Crystal  Symmetry  System  Functional  Result
InGa$_2$BN$_4$  Pm, no. 6  -  HSE06@PBE  computed lowest direct bandgap 2.485 eV
ordered Mg$_{0.5}$Zn$_{0.5}$Te  P3m1, no. 156  biaxial ε$_∥$ = -0.8%, (0001) plane  CHGNet 0.3.0 (machine-learned potential)  ΔE vs. the undeformed cell 0.514 meV atom⁻¹; mean in-plane stress σ$_∥$ (positive = tensile) -0.321 GPa
Sr$_2$OS  R$\bar{3}$m, no. 166  -  WC  formation energy per atom -2.64 eV atom⁻¹
GeO (germanium(II) oxide)  P4/nmm, no. 129  -  optB88-vdW  cell volume per atom 15.2 A^3/atom